DFT results

Compound	Space group	Case	Method	Remark	Result
Ni2 Sc1 Zr1	#225	-	OFR2	doubtful: it includes the strain energy of another functional's geometry	formation energy -0.42 eV/atom
Pt2 Pu1 Si2	#67	substitutional Sb impurity at the Si site (4-fold site), 1/12 substitution	LDA	not the ground state	density of states within about 0.4 eV of the Fermi level 1.803 states/eV per atom; spin polarisation near the Fermi level 72.74 %; net spin moment of the cell 31.74 μB